4H-SiC in #186, defect pair of antisite C on the Si sublattice and substitutional vanadium on the Si site, 4H polytype, charge 0, spin 1/2, on the quasi-cubic site of Si and the quasi-cubic site of Si, about C1 symmetry, nucleus: Si with 4 C at 1.86 to 1.89 Å, 3.13 Å from the atom with the most spin | HSE06 (remark: rough, as it's sensitive to the k-mesh; the isotropic part lacks core polarization) | ²⁹Si isotropic hyperfine coupling constant: -20.2 MHz | anisotropic HF interaction constant b for ²⁹Si (defined by A∥ = a + 2b): -1.02 MHz
c-Si, Au_Si–Sb_Si center, charge -1, spin 1/2, about Cs symmetry, nucleus: Si with 3 Si at 2.32 to 2.33 Å and 1 Au at 2.35 Å, 2.35 Å from the atom with the most spin | r²SCAN on HSE06 geometries (remark: rough, as it's sensitive to the k-mesh; the isotropic part lacks core polarization) | ²⁹Si isotropic hyperfine coupling constant: 20.6 MHz | anisotropic HF interaction constant b for ²⁹Si (defined by A∥ = a + 2b): 0.71 MHz
alpha-quartz SiO2 in #154, Ir_Si, charge -1, spin 1, about C2 symmetry, nucleus: Si with 4 O at 1.60 to 1.63 Å, 3.03 Å from the atom with the most spin, mean of 2 alike | PBEsol on HSE06 geometries (remark: the isotropic part lacks core polarization) | ²⁹Si isotropic hyperfine coupling constant: -1.19 MHz | anisotropic HF interaction constant b for ²⁹Si (defined by A∥ = a + 2b): -0.84 MHz
beta-Si3N4 in P63/m, Si on N's site next to Si on N's site, charge -1, spin 1/2, on the N site with 3 Si at a mean 1.73 Å and the N site with 3 Si at a mean 1.73 Å, about C1 symmetry, nucleus: Si with 3 N at 1.73 Å and 1 Si at 2.19 Å, 3.81 Å from the atom with the most spin | HSE06 (remark: this charge is never the stable one; the isotropic part lacks core polarization) | ²⁹Si isotropic hyperfine coupling constant: -36.9 MHz | anisotropic HF interaction constant b for ²⁹Si (defined by A∥ = a + 2b): -1.82 MHz
zinc-blende Si0.5Ge0.5 in #216, vanadium at an interstitial site, an ordered alloy, charge +1, spin 2, about Td symmetry, nucleus: Si with 4 Ge at 2.40 Å, 4.62 Å from the atom with the most spin, mean of 12 alike | DD-PBE0 on HSE06 geometries (remark: the ground state is unsure; a mean over unlike nuclei or directions; the isotropic part lacks core polarization) | ²⁹Si isotropic hyperfine coupling constant: -3.20 MHz | anisotropic HF interaction constant b for ²⁹Si (defined by A∥ = a + 2b): -0.07 MHz
HfSiO4 in I41/amd, B on Si's site next to P on Si's site, charge +1, spin 1/2, about Cs symmetry, nucleus: Si with 4 O at 1.62 to 1.63 Å, 3.22 Å from the atom with the most spin | HSE06 (remark: the isotropic part lacks core polarization) | ²⁹Si isotropic hyperfine coupling constant: 0.82 MHz | anisotropic HF interaction constant b for ²⁹Si (defined by A∥ = a + 2b): -0.36 MHz